DFT results

At the HSE06 level, LiGdTe2 (R-3m) shows a calculated bandgap energy of 1.29 eV.